Simulation summary

When K$_2$AgAlCl$_6$ (space group Fm$\bar{3}$m) (+1.6% (001) biaxial strain) is calculated with LDA, the m$_e$* is 0.30 mₑ. When GeC$_2$O$_6$ (space group C222) is calculated with PBE, the m$_e$* is 0.75 mₑ. We ran MS2 on K$_2$FCl (space group P4/mmm) and found that its m$_e$* is 0.52 mₑ. When GeMoN$_2$F$_4$ (space group Amm2) is calculated with AM05 (remark: doubtful), the m$_e$* is 3.95 mₑ. We ran r²SCAN on MgCdHfGeO6 (space group R3) and found that its m$_e$* is 0.35 mₑ. We ran GLLB-SC on HfSn$_4$S$_{10}$ (space group P$\bar{3}$m1) and found that its m$_e$* is 0.55 mₑ. When GeSSe (space group P3m1) is calculated with r2SCAN+rVV10, the m$_e$* is 0.31 mₑ. When InAlO$_3$ (space group R32) is calculated with PBE, the m$_e$* is 0.26 mₑ. When ordered SrBr$_{1.5}$I$_{0.5}$ (space group P$\bar{6}$m2) (+2.25% (10$\bar{1}$0) biaxial strain) is calculated with PBEsol, the m$_e$* is 0.41 mₑ. When SnSiC2 (space group P63mc) is calculated with PBE+D3, the m$_e$* is 0.35 mₑ. We ran r²SCAN on YSc$_2$In$_2$N$_5$ (space group Imm2) and found that its m$_e$* is 0.33 mₑ. When SrTiO$_3$ (space group P4mm) is calculated with revPBE, the m$_e$* is 0.65 mₑ. Experiment gives SrTiO3 (phase not stated) an electron mass of 5 m_e (1.4e+20 carriers per cm³, 0.3 to 4 K, density-of-states, all ellipsoids, n-type, electronic heat capacity). When YAl4N5 (space group I4/m) is calculated with PBEsol, the m$_e$* is 0.40 mₑ. When LiInSnO$_4$ (space group Pmc2$_1$) is calculated with r²SCAN, the m$_e$* is 0.30 mₑ. We ran LAK on Ga3B2N5 (space group I-4m2) (+4.5% shear strain between [001] and [110]) and found that its m$_e$* is 0.33 mₑ. When ordered AlSe$_{0.5}$S$_{0.5}$ (space group R3m) (in the Ga$_2$SeS lattice) is calculated with PBE+D3(BJ), the m$_e$* is 0.43 mₑ.